DFT results

According to transition-state theory on r²SCAN+rVV10, the reaction O-H* + Ru(EtCp)2 → O-Ru(EtCp)* + EtCpH (Ru(EtCp)2 = bis(ethylcyclopentadienyl)ruthenium) at a full inhibitor layer of aniline (bound by aniline + OH* → C6H6N* + H2O; 4.2 per nm²), less one molecule per cell, on amorphous HfO2 with 6.7×10¹⁴ OH/cm² (1.19 nm² supercell, gas pressure 10 Pa) (remark: not checked against measurements; one patch of a glass that a learned potential made; with estimated vibrations) has an Arrhenius activation energy of the gaseous product's desorption step, 250 °C of 0.75 eV, a log10 A (s⁻¹) for desorption of the gaseous product at 250 °C of 18.7 and a decadic logarithm of the rate constant for release of the gaseous product from the surface in s⁻¹ at 250 °C of 11.5.
According to transition-state theory on rev-vdW-DF2//r²SCAN+rVV10, the reaction O-H* + HfCp2Me2 → O-Hf(C5H5)2Me* + CH4 (HfCp2Me2 = bis(cyclopentadienyl)dimethylhafnium) on β-Si3N4(0001) with 6.0 OH and 6.0 NH per nm² (1.50 nm² cell, gas at 10 Pa) (remark: not checked against measurements; the slab has a lower form) has an Arrhenius activation energy of the gaseous product's desorption step, 250 °C of 0.05 eV and a decadic logarithm of the rate constant for release of the gaseous product from the surface in s⁻¹ at 250 °C of 12.8.
At the transition-state theory on ωB97M-V//r²SCAN+rVV10 level, the reaction O-H* + Ru(EtCp)2 → O-Ru(EtCp)* + EtCpH (Ru(EtCp)2 = bis(ethylcyclopentadienyl)ruthenium) at a full inhibitor layer of benzoic acid (bound by PhCOOH + OH* → C7H5O2* + H2O; 0.7 per nm²) on methylated amorphous SiO2 (a model of SiOCH), with 2.8 Si-CH3 and 1.4 OH per nm² (1.45 nm² cell, gas at 10 Pa) (remark: not checked against measurements; one patch of a glass that a learned potential made; the separated products may be too high; the slab may have a lower form; with estimated vibrations) shows an Arrhenius activation energy of the gaseous product's desorption step, 250 °C of 1.18 eV and a decadic logarithm of the rate constant for release of the gaseous product from the surface in s⁻¹ at 250 °C of 7.9.
According to transition-state theory on rev-vdW-DF2//r²SCAN+rVV10, the reaction [C2H3O2]* + Mo(cht)(CO)3 → [C2H3O2]Mo(cht)(CO)2* + CO (Mo(cht)(CO)3 = tricarbonyl(cycloheptatriene)molybdenum) at a full inhibitor layer of acetic acid (bound by AcOH + OH* → C2H3O2* + H2O; 5.4 per nm²), less one molecule per cell, on amorphous Al2O3 with 7.2×10¹⁴ OH/cm² (1.11 nm² supercell, gas pressure 10 Pa) (remark: not checked against measurements; one patch of a glass that a learned potential made; the reference layer relaxed to a lower form; the slab has a lower form; with estimated vibrations) has an Arrhenius activation energy of the gaseous product's desorption step, 250 °C of 0.15 eV and a decadic logarithm of the rate constant for release of the gaseous product from the surface in s⁻¹ at 250 °C of 12.9.